## Ni-Au-Zn compound Ni<sub>4</sub>AuZn<sub>3</sub> (Pmma)
DFT-PBEsol results
DOS within ~0.4 eV of E<sub>F</sub>: 0.627 states/eV per atom

## B2 CoGa, Na<sub>Ga</sub> center, site fraction 1/16
WC results
DOS within ~0.4 eV of E<sub>F</sub>: 0.538 states/eV per atom

## Ta-Ru-Rh compound TaRu<sub>2</sub>Rh (P4/mmm), neutral Ta<sub>Ru</sub> center, 32-atom simulation cell
hybrid DFT (HSE06) results
DOS within ~0.4 eV of E<sub>F</sub>: 0.668 states/eV per atom

## MoIr3O8 (R-3)
DFT (LDA) results
DOS within ~0.4 eV of E<sub>F</sub>: 0.387 states/eV per atom

## gadolinium antimonide Gd<sub>5</sub>Sb<sub>3</sub> (P6<sub>3</sub>/mcm), neutral H<sub>i</sub> center, 32-atom simulation cell
DFT (r2SCAN) results
DOS within ~0.4 eV of E<sub>F</sub>: 0.651 states/eV per atom
DOS spin polarization near E<sub>F</sub>: 4.89 %
total spin moment per cell: 154.6 μ_B
highest spin moment of any atom: 7.716 μ_B

## barium iridium oxide Ba<sub>2</sub>IrO<sub>4</sub> (I4/mmm), Br<sub>O</sub> center (next to 1 Ir), site fraction 1/20
GAM results
DOS within ~0.4 eV of E<sub>F</sub>: 0.479 states/eV per atom

## ZrTiIr<sub>2</sub>Co<sub>2</sub>Zn<sub>2</sub> (P-4m2), Na<sub>Zr</sub> center, site fraction 1/4
HISS results
DOS within ~0.4 eV of E<sub>F</sub>: 0.266 states/eV per atom

## Sr4CaB3PN5 (Pm), far pair
rSCAN results
DOS within ~0.4 eV of E<sub>F</sub>: 0.052 states/eV per atom